[DFT (PBEsol)] Bi at the Mo Σ3 (111) symmetric tilt GB with [11̄0] tilt axis (bcc), one segregated atom for every 0.69 nm² of boundary (remark: only its sign in r2SCAN was checked against measurements): Rice-Wang change in the work of separation per solute atom (negative if embrittling) (solute left where the cleavage finds it) = -2.66 eV
[rev-vdW-DF2] Ru substituting for Si at the coincidence interface of Si-terminated CoSi2(111) with two sheets of graphene, one solute atom per 1.10 nm², matched at 3:7 surface cells, rotated by 10.9°, graphene strained by 0.1% and 0.1% (remark: the same calculation in r2SCAN missed its lab check; an idealized interface, with no sites tried inside the graphene): Rice-Wang change in the work of separation per solute atom (negative if embrittling) (solute on the CoSi2 fracture surface) = -0.05 eV